Calculated properties

With DFT-r2SCAN, we obtain for a Si monovacancy near the interface between SiO₂ and Si(111) (3.8 Å into the Si from interface 2, at a site bonded to 4 Si, Fermi level at the VBM of Si, against Si) (remark: one site in one model; not checked against measurements) a formation energy of the defect with charge q = -2 of 5.36 eV. Calculations on a substitutional Mg impurity at the Hf site neighboring a substitutional C impurity at the O site in ferroelectric orthorhombic hafnia (charge +2, at a 3-fold site of O, C1 symmetry, local vibrational mode: the highest of 3, mainly a stretch of O-C) with HSE06 at r2SCAN's lattice (remark: its lab check passed, but had no case like this) yield a mode frequency (harmonic) of 1378 1/cm. Calculations on interstitial Fe in MgAl2O4 spinel (Fd-3m) with r2SCAN with HSE06 band edges (remark: a lower state may be missing; a charge may not be stable; the carriers may be the host's own) yield a maximum stable charge state of 4 e. With RPBE on rescaled r2SCAN geometries, we obtain for a S interstitial in trigonal Al₃Ni₂ (P3̄m1, trigonal) (S takes a site of Ni and pushes that atom out, under 1 bar of S2, if no compound forms) (remark: not checked against measurements; the lowest interstitial has a host atom off its site, which may take a high barrier to reach; in the undisturbed crystal it would dissolve less, bind to vacancies more strongly and perhaps move faster) a log10 of the sulfur solubility (atoms per host atom) at 100 °C of -15.7, a log10 of the sulfur solubility (atoms per host atom) at 400 °C of -10.7 and a log10 of the sulfur solubility (atoms per host atom) at 800 °C of -8.3. With finite-field PBEsol, we obtain for those unreacted Ge-H bonds that were held in place (4 per cell) around the step Ge-H* + MoO2Cl2 → Ge-MoO2Cl* + HCl on H-passivated Ge(111) surface with one H bonded to each top-layer Ge (1.2 nm² cell) (remark: not checked against measurements; the product may have lower forms; each bond is taken as a local mode) an integrated molar absorption coefficient summed over their IR stretching bands (after the step, field normal to the surface) of 47 km/mol. With r2SCAN+rVV10, we obtain for an O vacancy near the interface between amorphous HfO₂ and monolayer MoS₂, HfO₂ on top (1.6 Å into the amorphous HfO2 from interface 2, total charge 0, reaction: the O vacancy + H2 → 2 H on its cations) (remark: one path at one site in one model; the reactants have a lower arrangement; a lower spin state wasn't relaxed; only H's modes are counted; not checked against measurements) a ΔE_ZPE‡ (forward, H) of -0.144 eV, a ZPE correction to Ea,fwd with D in place of H of -0.102 eV, a zero-point shift of the backward barrier, protium of -0.073 eV, a ΔE_ZPE,rev (D) of -0.052 eV, a ZPE correction to ΔE_rxn with ordinary hydrogen (protium) of -0.071 eV and a change in reaction energy due to zero-point energy, deuterated of -0.050 eV. With optB86b-vdW on r2SCAN geometries, we obtain for K diffusion via vacancies in hexagonal titanium silicocarbide (Ti₃SiC₂) (P6₃/mmc, hexagonal) (on Si's site, paired with a vacancy of Si) (remark: the same calculation in r2SCAN missed its lab check; diffusion in real samples may be far faster) an activation energy of diffusion with equilibrium vacancies, referenced to bulk Si of 3.25 eV. With r2SCAN+rVV10, we obtain for SiMe4 adsorbed on bare GaN(10-10) (coverage 1.01 per nm², intact) a surface deformation energy of 0.03 eV, a ΔE_def of the adsorbate of 0.09 eV, an interaction energy between the deformed adsorbate and the deformed surface of -0.90 eV and an Ec^nl contribution to E_ads of -0.38 eV. With DD-r2SCAN, we obtain for Sc on Mg's site next to a vacancy of Mg in MgO (Fm-3m) (in its lowest form at each charge) (remark: not checked against measurements) a V_rel (q = -1, EF = VBM) of 5.8 Å3, a relaxation volume at charge -1, Fermi level at the bottom of the conduction band of -4.6 Å3, a minimum dE_f/dε over defect orientations for biaxial tensile strain in the (001) plane, q = -1, EF at the VBM of -97 meV/%, a biaxial strain coefficient of the defect formation energy ((001) plane, tensile positive), highest value over all orientations, charge state -1, Fermi energy at the valence-band edge of -79 meV/%, a strain derivative of the defect formation energy for uniaxial stress along [110] (tensile strain positive), charge state -1, EF at the VBM, minimum over defect orientations of -45 meV/% and an upper limit over orientations of the formation energy vs. tensile strain slope, uniaxial stress along [110], charge -1, Fermi energy at the valence band edge of -30 meV/%. With RPBE//rev-vdW-DF2, we obtain for the reaction Al(hfac)(CH3)2* → Al(hfac)(CH3)* + CH3* on Al/Cu-terminated θ-CuAl2(101) (hfac: hexafluoroacetylacetonate) (remark: this method puts whole depositions too far uphill) a reaction energy at infinite separation of the adsorbed species of -0.53 eV. With binary-encounter-Bethe (BEB) theory on G0W0 levels//ωB97X-D3(BJ), we obtain for gaseous CF4 (name: carbon tetrafluoride) (remark: not checked against measurements) an electron-impact TICS at 500 eV of 3.83 Å² and an electron-impact TICS at 1000 eV of 2.47 Å². Calculations on Si2Cl6 adsorbed on Ni-terminated δ-Ni2Si(100) (axes b < a < c) precovered with 1.9 CH2CHCH2 per nm² (1.05 nm² cell) with RPBE//rev-vdW-DF2 (remark: the same calculation in rev-vdW-DF2 missed its lab check on clean surfaces) yield an E_ads (negative if bound) of 0.86 eV and a change in adsorption energy relative to the clean surface (positive = weaker binding) of 0.59 eV. With DFT-HSE06, we obtain for Si on B's site next to Si on B's site in h-BN (P63/mmc) (at the measured lattice, charge +1, spin 1/2, about C1 symmetry, nucleus: B with 3 N at 1.43 to 1.46 Å, 2.63 Å from the atom with the most spin) (remark: in a test radical the isotropic part was over 25% off the all-electron value) a smallest-magnitude principal value of the ¹¹B hyperfine tensor of -0.43 MHz, a middle ¹¹B hyperfine tensor eigenvalue (ordered by magnitude) of -1.60 MHz, a largest-magnitude principal value of the ¹¹B hyperfine tensor of -2.72 MHz and a core polarisation term of the ¹¹B isotropic HFCC of -0.40 MHz. Calculations on Al_3/ML-MoTe₂ (ML = monolayer) (lowest heaped or upright form) with r2SCAN+rVV10 (remark: the program warned about an electronic state; the heaped form may be barely stable, or a saddle) yield a shortest intracluster Al–Al distance of 2.54 Å, a nearest-neighbor distance to a surface Te atom of 2.75 Å, a Σq_Bader over the cluster atoms of 0.74 e, a net Hirshfeld spin moment of the cluster of 0.5 μB and an E_adh (vs. isolated cluster at its as-adsorbed geometry, positive if bound) of 1.12 eV. With r2SCAN ΔSCF on r2SCAN+rVV10 geometries, we obtain for an Al atom (in C2H6Al; bonded to 2 C, and to 3 Cu of the surface) of the adsorbed product of the step AlHMe2 → AlMe2* + H* on bare Cu(111) (coverage 1.14 per nm²) (remark: not checked against measurements; the product may have lower forms) a core-level Al 2p3/2 binding-energy shift (relative to Al bonded to H and 2 C in gaseous AlHMe2, after adding the adsorbate-free surface's work function) of -2.49 eV, an initial-state part of the Al 2p3/2 shift (relative to Al bonded to H and 2 C in gaseous AlHMe2, after adding the adsorbate-free surface's work function) of 0.78 eV and a final-state (screening) part of the Al 2p3/2 shift (relative to Al bonded to H and 2 C in gaseous AlHMe2, after adding the adsorbate-free surface's work function) of -3.27 eV. With B3LYP-D4/C-PCM, we obtain for the aqueous oxidation of the Si-C bond in Si(OH)F₂-CH₂SiH₃, a cluster model of SiC or SiCO, by peracetic acid (3 further explicit waters, etchant at 1 mol/L, multistep oxidation) (remark: this method missed its lab check) a Gibbs free energy rise ΔG (25 °C, between the two barrier-defining points of ωB97M-V) of 109.8 kJ/mol. Calculations on an open-type step running in the [112̄] direction on the (111) facet with titanium termination of cubic titanium mononitride (TiN) (Fm3̄m, cubic) (unreconstructed, one layer high, from the vicinal (153) surface with terraces 4.5 Å wide, lowest-energy edge termination in PBEsol at midway chemical potentials, whose least coordinated atom is Ti with 3 neighbours, with 1 more N atom per period than the crystal and its terraces would have) with LDA on rescaled PBEsol geometries (remark: the same calculation in r2SCAN+rVV10 missed its lab check; the unreconstructed terrace may be unstable against steps) yield a step-edge formation energy per repeat (Δμ at the centre of the window between the elemental limits) of -864 meV, a step energy per unit length at chemical potentials midway between the pure-element limits of -168.7 meV/Å, a step formation energy per period in the Ti-rich limit (μ_Ti of pure Ti) of 1314 meV and a step formation energy per period in the N-rich limit (μ_N of pure N) of -3042 meV. Calculations on an O atom (neighbours Ga at 1.93 Å (which has 4 O), Ga at 1.93 Å (4 O), Zn at 2.00 Å (4 O), Zn at 2.05 Å (2 O); 2.86 Å from the defect) at an O vacancy with one H 2.2 Å away (charge -1; as H on metal; the missing O was bonded to 2 In and 1 Zn; the metals nearest to the vacant site are Zn at 1.7 Å, In at 2.0 Å, In at 2.4 Å, Zn at 2.9 Å and Ga at 3.5 Å) in amorphous In-Ga-Zn oxide (In:Ga:Zn = 2:1:2) with r2SCAN ΔSCF (remark: not checked against measurements; a learned potential made the glass; metals trap two of the electrons, and in HSE06 such forms are almost never as stable as charge +1; without the cell's charged background, about 0.2 eV higher per unit of positive charge) yield an O 1s core-level shift (CLS) from the mean O binding energy in the pristine film of 1.08 eV. With DFT-r2SCAN, we obtain for a Ga atom (bonded to 4 O; 3.11 Å from the defect) at an O vacancy holding one H (charge -1; as H on metal; the missing O was bonded to 3 In; nearest metals In at 2.1 Å, In at 2.6 Å, In at 2.6 Å, Ga at 2.6 Å and Ga at 3.1 Å) in amorphous multicomponent oxide with In, Ga and Zn cations in a mole ratio of 2:1:3 (remark: not checked against measurements; a learned potential made the glass; the structure isn't a minimum in HSE06; it may ionize in a larger cell; metals trap two of the electrons, and in HSE06 such forms are almost never as stable as charge +1; without the cell's charged background, about 0.2 eV higher per unit of positive charge; with the core hole its sign may differ) an initial-state chemical shift of the Ga 1s binding energy from its mean in the defect-free film of 0.14 eV and a defect-induced initial-state shift in the Ga 1s binding energy of the same atom of -0.03 eV. With DFT-r2SCAN, we obtain for an O atom (bonded to 2 In and 3 Zn; 3.03 Å from the defect) at interstitial H (charge -1; as H on metal; nearest metals In at 1.8 Å, Zn at 2.7 Å, In at 2.8 Å, Zn at 2.9 Å and Zn at 2.9 Å) in a-In-Zn-O (cation ratio In:Zn = 1:5) (remark: not checked against measurements; a learned potential made the glass; usually not the lowest form at this charge; includes a lasting rearrangement of the glass; without the cell's charged background, about 0.2 eV higher per unit of positive charge; with the core hole its sign may differ) an initial-state chemical shift of the O 1s binding energy from its mean in the defect-free film of -0.11 eV and a defect-induced initial-state shift in the O 1s binding energy of the same atom of -0.14 eV. Calculations on a surface Co atom (bonded to H and 9 Co, and to B of the adsorbate; 0.1 Å above the adsorbate-free surface's top heavy atom; one of 2 alike) beside the adsorbed product of the step B2H6 → H* + B2H5* (B2H6 dissociates at its B-H bond) on bare Co(0001) (coverage 1.19 per nm²) with RPBE ΔSCF on r2SCAN+rVV10 geometries (remark: its lab check passed, but had no case like this; the product may have lower forms; about the mean of a spin-split line) yield a Co 2p3/2 core-level shift with respect to the substrate line of -0.10 eV. With CCSD(T)//ωB97X-D3(BJ), we obtain for the gas-phase dissociative ionization e⁻ + Ti(NMe2)(OH)2 → Ti(OH)2 + NMe2⁺ (rearranged) + 2 e⁻ (remark: not checked against measurements) a thermochemical threshold at 0 K of 9.48 eV. With LAK on r2SCAN geometries, we obtain for an In atom (bonded to 5 O; 3.46 Å from the defect) at an O vacancy holding two H (charge 0; as two H on metals; the missing O was bonded to 1 In and 3 Zn; nearest metals Zn at 1.8 Å, In at 1.9 Å, Zn at 2.0 Å, Zn at 3.2 Å and Zn at 3.2 Å) in low-density a-InGaZnO₄ model with ρ = 4.75 g·cm⁻³ (remark: such values missed their lab check, which had only other elements; a learned potential made the glass; includes a lasting rearrangement of the glass) a ¹¹⁵In NQCC (C_Q) of 235 MHz. Calculations on a substitutional Y impurity at the Zr site neighboring a substitutional Al impurity at the Zr site in ordered Hf₀.₅Zr₀.₅O₂ (Pc, monoclinic) (polar orthorhombic phase, Hf and Zr in alternate (001) planes, charge -1, spin 1/2, about C1 symmetry, nucleus: O with 1 Al at 2.00 Å, 1 Zr at 2.06 Å and 1 Hf at 2.17 Å, 2.3 Å from the atom with the most spin) with DFT-HSE06 (remark: this charge is never the stable one) yield an isotropic hyperfine interaction with the oxygen-17 nucleus of -48.0 MHz, a uniaxial hyperfine constant b of the oxygen-17 nucleus (A∥ = a + 2b) of -37.7 MHz, a CQ(¹⁷O) of -2.81 MHz, a quadrupolar asymmetry parameter ηQ of 0.43, a Voronoi spin population of the atom of 0.226 electrons and a net s-electron spin within the atom's projector augmented-wave sphere of 0.007 electrons.